Computed values

Calculations on cubic Fe4ZrSc [No. 216] with r²SCAN yield a mean E_vac for a set of vacancies of 3.20 eV.